When a surface Co atom (bonded to 7 Si, and to Br of the adsorbate; 0.5 Å below the adsorbate-free surface's top heavy atom) beside adsorbed atomic Br on bare CoSi₂(111) slab whose topmost trilayer is Si–Co–Si (coverage 0.91 × 10¹⁴ cm⁻²) is calculated with PBEsol ΔSCF on r²SCAN+rVV10 geometries (remark: its lab check passed, but had no case like this), the Co 2p3/2 binding energy shift relative to the substrate peak is -0.30 eV.

We ran PBEsol ΔSCF on r²SCAN+rVV10 geometries on a surface Co atom (bonded to 9 Co, and to Br of the adsorbate; 0.1 Å above the adsorbate-free surface's top heavy atom; one of 3 alike) beside reacted HBr (split into Br (on Co) and H (on Co)) on bare Co(0001) (coverage 1.19 per nm²) (remark: other products may be lower; about the mean of a spin-split line) and found that its Co 2p3/2 binding energy shift relative to the substrate peak is -0.21 eV.